DFT results

With r2SCAN meta-GGA, we obtain for a (011) slab of monoclinic TlAgMg24Cd6O32 [No. 8] (remark: may be polar) a surface energy of 1.71 J/m².

Calculations on tetragonal Y3Ni8Ge8 [No. 139] with r2SCAN meta-GGA yield a density of 7.62 g/cm³, an energy above competing phases of 60 meV/atom, a cohesive energy of 4.80 eV/atom and a states at Fermi level of 0.49 per eV per atom.

With r2SCAN meta-GGA, we obtain for the (111) surface of Hf2OsSi2 [P4/mbm] a surface energy of 2.25 J/m².

With r2SCAN meta-GGA, we obtain for a (010) slab of orthorhombic Sc2W5B7 [No. 63] a surface energy of 3.31 J/m².

With the study of adsorption in HSE06+D4 (starting from r2SCAN's structures), we obtain for a (10-2) slab of triclinic Ni5OF8 [No. 2] (slab: large) an adsorption energy of CO by HSE06+D4 of -0.99 eV.

With HSE06 hybrid DFT, we obtain for monoclinic ZrWTeO8 [No. 3] a calculated band gap of 4.43 eV.

With r2SCAN+rVV10, without spin-orbit coupling, averaged at 300 K, over all directions, we obtain for triclinic CsTbBr4 [No. 2] a mean hole mass of 3.04 mₑ.

With r2SCAN meta-GGA, we obtain for orthorhombic Sr2ScGaSe5 [No. 36] (elements: metals) an energy of the cheapest swap of two unlike atoms of 1.45 eV.

With r2SCAN meta-GGA, we obtain for the (11-22) surface of Zr2Nb2Mn3Fe3Si2 [P-6m2] a surface energy of 2.19 J/m².

With GGA-PBEsol, we obtain for the (0001) surface of LaB2C [R-3m] a work function of 2.19 eV.

Calculations on monoclinic Gd6Al9SiO23N [No. 5] with r2SCAN meta-GGA yield a bulk modulus of 185 GPa.

With r2SCAN meta-GGA, we obtain for LiAgZn4Al2O8 [P21/c] a net magnetic moment of 0.00 μB per atom.